At the DFT-r2SCAN level, orthorhombic NaZn3GaSe5 [P212121] shows a formation energy per atom of -0.9 eV/atom.
According to r2SCAN+U+rVV10, monoclinic Ti4Ge7MoF32 [Pm] has a formation energy per atom of -2.8 eV/atom.
At the r2SCAN+rVV10 level, orthorhombic Sn(CN2)2 [Pbcn] shows a formation energy per atom of 0.1 eV/atom.
At the r2SCAN+rVV10 level, trigonal Bi2Se [P-3m1] shows a formation energy per atom of -0.2 eV/atom.
According to r2SCAN+rVV10, rhombohedral RbBa2Ca2H9 [R-3m] has a formation energy per atom of -0.6 eV/atom.
At the r2SCAN+rVV10 level, tetragonal NaAc5Se8 [I-4] shows a formation energy per atom of -2.3 eV/atom.
At the DFT-r2SCAN level, trigonal PbMgCl6 [P-31c] shows a formation energy per atom of -1.3 eV/atom.
As measured, Sc6WO12 (R-3) has a formation enthalpy of -6577.2 kJ/mol. At the DFT-r2SCAN level, rhombohedral Sc6WO12 [R-3] shows a formation energy per atom of -3.6 eV/atom.